1. non-crystalline In–Ga–Zn oxide with [In]:[Ga]:[Zn] = 1:1:2, O atom (bonded to 2 In, 1 Ga and 1 Zn; 2.92 Å from the defect) at interstitial H (charge -1; as H on metal; nearest metals Zn at 1.8 Å, Zn at 1.8 Å, Zn at 2.5 Å, Zn at 2.7 Å and In at 3.0 Å): r2SCAN meta-GGA (remark: not checked against measurements; a learned potential made the glass; usually not the lowest form at this charge; without the cell's charged background, about 0.2 eV higher per unit of positive charge; with the core hole its sign may differ) initial-state O 1s core-level binding energy shift relative to the O average in the defect-free film 0.12 eV, defect-induced initial-state shift in the O 1s binding energy of the same atom 0.01 eV
2. Ga(C2H4)(C2H5)2 + NH3 abstraction channel of the gas-phase Ga(C2H5)3 + NH2 reaction: PW6B95-D3(BJ)//ωB97X-D3(BJ) (remark: the same calculation in ωB97M-V missed its lab check on activation energies) enthalpy of the doublet transition state relative to the separated reactants at 298 K -64.9 kJ mol⁻¹
3. amorphous In-Ga-Zn oxide (In:Ga:Zn = 3:2:1), Ga atom (neighbours O at 1.81, 1.85, 1.98 and 2.30 Å; H at 1.66 Å; nearest metal In at 3.26 Å; 1.66 Å from the defect) at an O vacancy holding one H (charge -1; as H on metal; the missing O was bonded to 2 In, 1 Ga and 1 Zn; nearest metals Zn at 1.8 Å, Ga at 2.0 Å, In at 2.2 Å, In at 2.6 Å and In at 3.3 Å): r²SCAN ΔSCF (remark: not checked against measurements; a learned potential made the glass; it may ionize in a larger cell; metals trap two of the electrons, and in HSE06 such forms are almost never as stable as charge +1; includes a lasting rearrangement of the glass; without the cell's charged background, about 0.2 eV higher per unit of positive charge) Ga 2p core-level shift (CLS) from the mean Ga binding energy in the pristine film 0.17 eV
4. cubic aluminium (Fm-3m), randomly distributed substitutional Ta on Al sites, N_defects/N_sites = 5.8/100: LDA on PBEsol geometries N(E_F) 0.41 states/(eV atom)
5. W solute at the Σ19(331)[1-10] STGB in fcc Cu, substitutional at Cu site, 3.59 solute atoms/nm²: PBEsol + Landauer transport (remark: the same calculation in r2SCAN missed its lab check on pure metals' clean boundaries; may not be converged) solute-induced increase in specific grain boundary resistance 0.465 fΩ m², areal resistance 0.717 fΩ m², mean probability of electron backscattering at the interface 45.4 %, G/A (Landauer) 0.6330 ×10¹⁵ S/m²
6. alpha-cristobalite SiO2 (101) surface carrying 4.9 × 10¹⁴ single silanols/cm², band of the wag of CH2 bonded to C and N (one mode per cell) at the reacting site before the step O-Hf(NEtMe)(OH)2* + H2O → O-Hf(OH)3* + HNEtMe (earlier: Hf(NEtMe)4 binds at O-H and loses NEtMe as HNEtMe, then H2O replaces the grafted group's NEtMe with OH, releasing HNEtMe (twice)), 1.6 nm² surface cell: r²SCAN+rVV10 (remark: not checked against measurements) I_IR per cell (E ⊥ surface) 4.5 km/mol
7. isolated In adatom at the A-type step (square microfacet) of Re(0001): transition-state theory on r²SCAN+rVV10 (remark: this method missed its lab check on barriers) rate constant k(25 °C) per path for descent of the step by hopping 1.1e+09 s⁻¹, rate constant k(100 °C) per path for descent of the step by hopping 4.3e+09 s⁻¹, rate constant k(250 °C) per path for descent of the step by hopping 2e+10 s⁻¹, rate constant k(400 °C) per path for descent of the step by hopping 4.8e+10 s⁻¹
8. non-crystalline In–Ga–Zn oxide with [In]:[Ga]:[Zn] = 1:1:4, Ga atom (bonded to 4 O; 3.97 Å from the defect) at interstitial H (charge -1; as H on metal; nearest metals Zn at 1.6 Å, Zn at 1.7 Å, In at 2.9 Å, In at 2.9 Å and Zn at 3.0 Å): LAK on r²SCAN geometries (remark: such values missed their lab check; a learned potential made the glass; usually not the lowest form at this charge) ⁷¹Ga quadrupole coupling C_Q (eQV_zz/h) 11.5 MHz
9. 5-atom iron nucleus on the surface of monolayer MoTe2, minimum-energy configuration found, non-reacted with the surface: rev-vdW-DF2 (remark: the same calculation in r2SCAN+rVV10 missed its lab check; an atom lies within the surface; includes the cost of raising sunken adatoms to the surface) per-atom dissociation energy of the supported cluster into isolated adatoms -0.77 eV
10. bare monoclinic HfO2(001), O atom (bonded to N, and to 2 Hf of the surface) of intact adsorbed N2O, coverage 0.95 per nm²: r²SCAN+rVV10 (remark: the surface is metastable, as it has a lower form) d(O–N) 1.38 Å, d_min(O_ads–Hf_surf) 2.19 Å, O-Hf bond length to surface (max) 2.26 Å, vertical position with respect to the top non-H surface atom prior to adsorption 0.4 Å
11. Si(100)-(2×1), with one F on each dimer atom, C atom (bonded to 3 H and N; C-N 1.47 Å; one of 2 alike) of intact adsorbed Sn(NMe2)4, coverage 0.85 per nm²: HSE06 ΔSCF on r²SCAN+rVV10 geometries (remark: its lab check passed, but had no case like this; at best metastable, as a reacted form is lower) C 1s BE (vs. E_vac of the adsorbate-free surface, one-point calibration to experiment) 291.77 eV
12. β-gallium sesquioxide (C2/m), Ge_Ga-Be_Ga associate, global-minimum configuration found for each charge state: HSE06 hybrid DFT (remark: the supercell may bias an open shell's anisotropy; not checked against measurements) biaxial strain coefficient of the formation energy ((001) plane, tensile strain positive) in charge state +1, Fermi energy at the valence-band maximum 148 meV/%, dE_f/dε (uniaxial stress ∥ [100], tensile ε > 0, q = +1, E_F = E_VBM) 22 meV/%
13. zinc-blende gallium monophosphide (F-43m), Mn_Ga, charge 0, spin 2, about C3v symmetry, nucleus: Ga with 4 P at 2.33 to 2.36 Å, 3.9 Å from the atom with the most spin, mean of 6 alike: HSE06 hybrid DFT (remark: the isotropic part lacks core polarization) gallium-69 contact hyperfine constant 16.7 MHz, b(⁶⁹Ga) (axial hf term, A∥ = a + 2b) 0.88 MHz
14. the reaction HCOOH* → CHOH* + O* on Ru(0001) precovered with 1.3 (Cp) per nm², 1.59 nm² cell: rev-vdW-DF2 breaking O-C bond distance at the TS 1.81 Å, magnitude of the TS imaginary frequency with the slab atoms held fixed 288 cm⁻¹, q_ads(TS), net Bader charge -0.71 e, ΔE_ZPE‡ for the forward reaction -0.03 eV
15. monoclinic zirconium(IV) oxide, S_i, in the lowest-lying minimum on its diffusion path: HSE06 hybrid DFT (remark: a rival form or path lies close; not checked against measurements) lowest principal value of the elastic dipole tensor for q = +2, E_F = E_VBM (positive = expansive) 10.5 eV, middle of the three eigenvalues of the elastic dipole P, charge state q = +2, Fermi level pinned at the VBM, P > 0 for expansion 12.3 eV, P_1 in the +2 charge state for E_F = E_v (elastic dipole principal values ordered P_1 ≥ P_2 ≥ P_3, positive for dilatation of the crystal) 19.6 eV
16. amorphous gallium zinc oxide with an atomic Ga:Zn ratio of 1:1, O atom (bonded to 2 Ga and 1 Zn; 3.13 Å from the defect) at an O vacancy (charge 0; the missing O was bonded to 2 Ga and 1 Zn; nearest metals Ga at 1.5 Å, Ga at 1.7 Å, Ga at 3.5 Å, Ga at 3.6 Å and Zn at 3.6 Å): HSE06 on r²SCAN geometries (remark: such values missed their lab check; a learned potential made the glass; includes a lasting rearrangement of the glass) ¹⁷O C_Q 5.45 MHz
17. an extra O atom in amorphous W50Si20N30, in one cell, at the highest saddle of the easiest endless path, with nearby atoms Si 1.69, Si 1.99, W 2.04, W 2.46 Å away, without zero-point energy: PBEsol on rescaled r²SCAN geometries (remark: not checked against measurements; for H in metallic glasses such barriers are mostly above the measured ones; a learned potential made the glass) permeation activation energy (per atom, referenced to gas-phase triplet O2) -0.41 eV, activation barrier for diffusion 2.61 eV
18. C54-TiSi2(001), restructured from the clean surface, after adsorbing 23.0 F per nm², removal of one surface atom as Ti(g), 1.57 nm² supercell: rev-vdW-DF2//r²SCAN+rVV10 (remark: not checked against measurements; a rebuilt layer, which a real surface needn't reach; an upper bound; r2SCAN+rVV10's magnetism here may be an artefact) energy required for removal at the least strongly held site found, any ligands being taken from the surface 7.10 eV
19. F-43m AlAs host with silicon incorporated at 3.12% of the arsenic lattice positions (6.8×10²⁰ cm⁻³), periodically doped with neutral impurities, r2SCAN cell parameters from before doping, excluding SOC: LAK on r²SCAN geometries (remark: not checked against measurements) Fermi level position below the VBM in a rigid-band model of the undoped host with the same number of holes 0.146 eV, rigid-band density of states at the Fermi level of the undoped host at the same hole concentration 6.9e+21 per eV per cm³
20. gas-phase reaction Ti(CH3O)Cl3 + CH3OH → Ti(CH3O)2Cl2 + HCl: ωB97X-D3(BJ) singlet TS entropy relative to isolated reactants (T = 298 K, p = 1 bar) -159.7 J/(mol K), ZPE(TS) − ΣZPE(isolated reactants) for the singlet path -9.5 kJ mol⁻¹
21. 4H-carborundum, complex formed by a carbon vacancy and a substitutional vanadium impurity at the silicon site, 4H polytype, charge +2, spin 1/2, on the hexagonal site of C and the quasi-cubic site of Si, about Cs symmetry, nucleus: C with 3 Si at 1.88 to 1.90 Å and 1 V at 1.93 Å, 1.93 Å from the atom with the most spin, mean of 2 alike: PBEsol on HSE06 geometries ¹³C Fermi contact term a -10.6 MHz, dipolar ¹³C hyperfine coupling constant T (A∥ = a_iso + 2T) -1.13 MHz, Voronoi spin population of the atom -0.017 electrons
22. SiH2F* → SiH2* + F* on Co/Si-terminated CoSi2(110): optB88-vdW//rev-vdW-DF2 (remark: not checked against measurements) energy change of the surface reaction, each species adsorbed on its own 0.29 eV
23. aqueous conversion of [Co(C5H7O2)2(H2O)2] (octahedral, quartet, ligand bound by 4 carbonyl O) to [Co(C5H7O2)2(H2O)] (trigonal bipyramidal, quartet, ligand bound by 4 carbonyl O), balanced by liquid water; ligand, in any protonation state: acetylacetonate: PBE0-D3(BJ)/SMD//B3LYP-D4 with no outer waters (remark: not checked against measurements) standard Gibbs energy change (ΔG°, 25 °C) 8.7 kJ mol⁻¹
24. amorphous gallium zinc oxide with an atomic Ga:Zn ratio of 5:1, O atom (neighbours Ga at 1.82 Å (which has 4 O), Zn at 1.95 Å (4 O), Ga at 2.01 Å (4 O); 2.88 Å from the defect) at an O vacancy (charge 0; the missing O was bonded to 3 Ga; nearest metals Ga at 1.5 Å, Ga at 1.5 Å, Ga at 2.0 Å, Ga at 3.2 Å and Zn at 3.3 Å): LAK ΔSCF on r²SCAN geometries (remark: not checked against measurements; a learned potential made the glass) O 1s core-level shift (CLS) from the mean O binding energy in the pristine film -0.86 eV